We ran DFT-PBEsol on AgPbAs (#131) and found that its unit-cell edge length a is 4.884 Å, its c lattice constant is 6.872 Å, its calculated density is 7.900 g/cm³ and its average nearest-neighbor distance ⟨d<sub>NN</sub>⟩ is 2.623 Å. When Na2Ti2Sb2O (I4/mmm) is calculated with DFT-PBE, the unit-cell edge length a is 4.148 Å, the c lattice constant is 16.86 Å, the calculated density is 4.594 g/cm³, the average nearest-neighbor distance ⟨d<sub>NN</sub>⟩ is 2.601 Å, the smallest first-neighbour distance of antimony is 2.904 Å and the maximum distance from Sb to its first-shell neighbors is 3.569 Å. In the lab, it shows a = 4.16, c = 16.558 Å (anti-K2NiF4 type, 150 K, powder neutron diffraction). When Zn<sub>2</sub>SeTe (#160) (+1% strain applied along the [0001] axis) is calculated with DFT-PBEsol, the unit-cell edge length a is 4.134 Å, the c lattice constant is 20.49 Å, the calculated density is 5.540 g/cm³, the average nearest-neighbor distance ⟨d<sub>NN</sub>⟩ is 2.495 Å, the smallest first-neighbour distance of selenium is 2.447 Å and the maximum distance from Se to its first-shell neighbors is 2.504 Å. When SnZrO<sub>3</sub> (#221) is calculated with DFT-PBEsol, the unit-cell edge length a is 4.121 Å, the calculated density is 6.121 g/cm³ and the average nearest-neighbor distance ⟨d<sub>NN</sub>⟩ is 2.231 Å. We ran DFT (LDA) on InAlN<sub>2</sub> (#156) and found that its unit-cell edge length a is 3.283 Å, its c lattice constant is 5.412 Å, its calculated density is 5.582 g/cm³, its average nearest-neighbor distance ⟨d<sub>NN</sub>⟩ is 1.940 Å, its smallest first-neighbour distance of nitrogen is 1.855 Å and its maximum distance from N to its first-shell neighbors is 2.158 Å. We ran DFT-PBE on NbReB (#69) (-1.5% strain applied along the [001] axis) and found that its unit-cell edge length a is 4.873 Å, its lattice parameter b is 7.794 Å, its c lattice constant is 7.888 Å, its calculated density is 12.86 g/cm³, its average nearest-neighbor distance ⟨d<sub>NN</sub>⟩ is 2.386 Å and its smallest first-neighbour distance of niobium is 2.401 Å. When KH2PO3Te (Cm) is calculated with DFT (r2SCAN), the unit-cell edge length a is 6.696 Å, the lattice parameter b is 6.447 Å, the c lattice constant is 6.437 Å, the calculated density is 3.118 g/cm³, the average nearest-neighbor distance ⟨d<sub>NN</sub>⟩ is 1.555 Å and the β (conventional cell) is 108.3 °. When VWO<sub>5</sub> (#25) ((001) in-plane biaxial strain of +3%) is calculated with DFT-PBE, the unit-cell edge length a is 3.957 Å, the lattice parameter b is 12.66 Å, the c lattice constant is 3.803 Å, the calculated density is 5.486 g/cm³, the average nearest-neighbor distance ⟨d<sub>NN</sub>⟩ is 1.851 Å and the smallest first-neighbour distance of vanadium is 1.647 Å. We ran DFT-PBEsol on MgTiH<sub>3</sub> (#63) and found that its unit-cell edge length a is 3.022 Å, its lattice parameter b is 11.98 Å, its c lattice constant is 4.877 Å, its calculated density is 2.829 g/cm³ and its average nearest-neighbor distance ⟨d<sub>NN</sub>⟩ is 1.874 Å. When InSb (#59) (-1% strain applied along the [010] axis) is calculated with DFT-PBE, the unit-cell edge length a is 5.602 Å, the lattice parameter b is 6.085 Å, the c lattice constant is 3.299 Å, the calculated density is 6.987 g/cm³, the average nearest-neighbor distance ⟨d<sub>NN</sub>⟩ is 3.043 Å and the smallest first-neighbour distance of antimony is 3.043 Å. In experiments on unstrained InSb (cubic -43m, F-43m), the density is 5770 kg/m³. When Mg<sub>2</sub>CdZn<sub>3</sub>O<sub>6</sub> (#47) ((001) in-plane biaxial strain of -1.6%) is calculated with DFT (r2SCAN), the unit-cell edge length a is 3.006 Å, the lattice parameter b is 4.316 Å, the c lattice constant is 9.324 Å, the calculated density is 6.222 g/cm³, the average nearest-neighbor distance ⟨d<sub>NN</sub>⟩ is 2.103 Å and the smallest first-neighbour distance of oxygen is 2.072 Å. We ran DFT-PBE on Co3Ni2Si10 (Immm) and found that its unit-cell edge length a is 3.794 Å, its lattice parameter b is 5.380 Å, its c lattice constant is 19.04 Å, its calculated density is 4.915 g/cm³, its average nearest-neighbor distance ⟨d<sub>NN</sub>⟩ is 2.303 Å and its smallest first-neighbour distance of silicon is 2.285 Å. When SnPt3S4Se4 (P2/m) is calculated with rVV10, the unit-cell edge length a is 6.477 Å, the lattice parameter b is 3.740 Å, the c lattice constant is 10.72 Å, the calculated density is 7.339 g/cm³, the average nearest-neighbor distance ⟨d<sub>NN</sub>⟩ is 2.524 Å and the β (conventional cell) is 90.37 °. When HfTa<sub>2</sub>Nb<sub>2</sub>N<sub>5</sub> (#107) ((001) in-plane biaxial strain of -1.6%) is calculated with DFT-PBEsol, the unit-cell edge length a is 3.047 Å, the c lattice constant is 22.48 Å, the calculated density is 12.67 g/cm³, the average nearest-neighbor distance ⟨d<sub>NN</sub>⟩ is 2.164 Å, the smallest first-neighbour distance of niobium is 2.163 Å and the maximum distance from Nb to its first-shell neighbors is 2.408 Å. We ran DFT-PBE on SrSn2Si2 (P-3m1) (+2.25% uniaxial strain along [0001]) and found that its unit-cell edge length a is 4.736 Å, its c lattice constant is 7.141 Å, its calculated density is 4.564 g/cm³, its average nearest-neighbor distance ⟨d<sub>NN</sub>⟩ is 2.852 Å, its smallest first-neighbour distance of tin is 2.734 Å and its maximum distance from Sn to its first-shell neighbors is 2.805 Å. We ran DFT-PBEsol on Ti3GeO8 (Pm) and found that its unit-cell edge length a is 5.825 Å, its lattice parameter b is 3.727 Å, its c lattice constant is 8.827 Å, its calculated density is 2.983 g/cm³, its average nearest-neighbor distance ⟨d<sub>NN</sub>⟩ is 1.820 Å and its β (conventional cell) is 90.91 °.